cubic Y2O3 (space group Ia-3), chlorine substituting for oxygen, charge state +1 by r2SCAN => Bader atomic charge at a single O site (distance to defect centre: 4.7 Å) -1.45 e, Bader atomic charge at a single O site (distance to defect centre: 4.9 Å) -1.46 e
Sn-substituted anatase TiO2 (7 Sn on Ti sites per 8 formula units), one SQS supercell relaxed to zero stress, P-42m symmetry, parent anatase axes, a ≤ b by LDA (remark: the same calculation in PBEsol on the r2SCAN+rVV10 structure missed its lab check) => a-axis high-frequency permittivity ε_∞ 4.29, optical dielectric constant along the b axis 4.29, electronic (ion-clamped) permittivity along c 4.37
clean Mo(110), reaction Zr(NMe2)4 → Zr(NMe2)3* + NMe2* (Zr(NMe2)4 = tetrakis(dimethylamido)zirconium), slab cell with a surface area of 1.12 nm² by RPBE//r²SCAN+rVV10 (remark: r2SCAN+rVV10 missed its lab check on barriers; a higher saddle may lie on the way; crowded by its periodic images) => activation energy from the adsorbed state 0.51 eV
gaseous Mo(CH3O)(OH)Br2 by ωB97M-V//ωB97X-D3(BJ) => ground-state spin degeneracy 2S+1 3